First-principles data

Within r2SCAN+D3(BJ), AuAgBr4 (space group #15) is found to have a formation energy from the elements of -0.48 eV per atom.
Rh5IrV2 (space group #139) was studied in r2SCAN+rVV10 (remark: doubtful: it includes the strain energy of another functional's geometry), where its energy of mixing ΔE_mix (reference states: VIr3 and VRh3, both in space group Pm-3m) equals -5.230 meV per atom.